DFT results

Crystal & System & Theory & Remark & Mean energy of the lowest minority-spin Mo d level in the conduction band (above the valence band edge) [eV] & Bottom of the lowest minority-spin Mo d level in the conduction band (above the valence band edge) [eV] & Top of the lowest minority-spin Mo d level in the conduction band (above the valence band edge) [eV] & Filling of the lowest minority-spin Mo d level in the conduction band [%] & Share on Mo of the lowest minority-spin Mo d level in the conduction band [%] \\
\hline
P42/mnm phase of SnO₂ containing 1.1×10²¹ molybdenum atoms per cm³ in place of 4.17% of its tin atoms & periodic array of neutral dopants, at the undoped r2SCAN lattice, no spin-orbit coupling & HSE06 on r2SCAN geometries & not checked against measurements & 5.13 & 4.86 & 5.34 & 0.0 & 65 \\
ZnO (P63mc) with Mo on 2.08% of the Zn sites (8.8×10²⁰ cm⁻³) & periodic array of neutral dopants, at the undoped r2SCAN lattice, no spin-orbit coupling & TASK on r2SCAN geometries & not checked against measurements & 3.98 & 3.92 & 4.08 & 0.0 & 73 \\